Simulation summary

PtZn7Ag (Fmm2, #42) by LDA (remark: doubtful: it includes the strain energy of another functional's geometry) -> ΔE_mix vs. I4/mmm PtZn8 and I4/mmm PtAg8 -22.98 meV/atom
PtZn4Ag4 (Cm) by LDA (remark: doubtful: it includes the strain energy of another functional's geometry) -> ΔE_mix vs. I4/mmm PtZn8 and I4/mmm PtAg8 -43.49 meV/atom